Within rigid-ion Morse (force field), Ba2ZrTiO6 (P4/mmm, tetragonal) (+1% uniaxial strain along [110]) is found to have a volume of 13.9 Å³ per atom. Within DFT (r2SCAN), cubic SbRb3 is found to have a volume of 43.3 Å³ per atom.